Computed values

Mg₄Au₂Sn (R-3m, no. 166) was studied in PBEsol, where its lowest zone-centre optic mode frequency (negative when imaginary) equals 50.88 cm-1.
Within optPBE-vdW, LaY₄Cu₅ (P4/mmm, no. 123) is found to have a D(E) averaged from about 0.4 eV below to about 0.4 eV above E_F of 0.799 states/eV per atom.